Calculated properties

the product complex of the gas-phase oxygen transfer Ru(cymene) + N2O → RuO(cymene) + N2, triplet; cymene: p-cymene by PW6B95-D3(BJ)//ωB97X-D3(BJ) (ωB97X-V for some structures) (remark: not checked against measurements) -> enthalpy relative to the separated reactants at 298 K -299.3 kJ mol⁻¹
Al(CH3)2Cl···CH3CH2OH precursor complex on the gas-phase protolysis pathway to Al(CH3CH2O)(CH3)Cl + CH4, calculated as a singlet by PBE0-D3(BJ)//ωB97X-D3(BJ) (remark: not checked against measurements) -> enthalpy relative to the separated reactants at 298 K -97.2 kJ mol⁻¹
PtClF(CO)2···HF precursor complex on the gas-phase protolysis pathway to PtF2(CO)2 + HCl, calculated as a singlet by PBE0-D3(BJ)//ωB97X-D3(BJ) (remark: not checked against measurements) -> enthalpy relative to the separated reactants at 298 K -41.3 kJ mol⁻¹
pre-reaction complex of the gas-phase ligand exchange InCl3 + Ga(CH3)3 → In(CH3)Cl2 + Ga(CH3)2Cl, calculated as a singlet by ωB97M-V//ωB97X-D3(BJ) (remark: not checked against measurements) -> enthalpy relative to the separated reactants at 298 K -42.4 kJ mol⁻¹